compound, symmetry, case, theory, result
AuIn2Sn2, I4/mmm, -, PET-OMAD-S (machine-learned potential), mean atomic volume 23.9 Å³/atom
Cs2NaFeF6, Fm-3m, -3% biaxial strain in the (001) plane, SevenNet-0 (machine-learned potential), E(ε) − E(0) 5.187 meV atom⁻¹; average in-plane stress (tensile positive) -1.609 GPa
WTiCSi, No. 160, -, PBE+rVV10L, average DOS within approximately ±0.2 eV of the Fermi level 0.744 states/eV per atom; Fermi-surface average of vF 3.823 10⁵ m/s
ordered Si₀.₅Ge₀.₅O₂, No. 4, biaxially strained by -3% in the (001) plane, PW91, average electron effective mass 0.62 m_e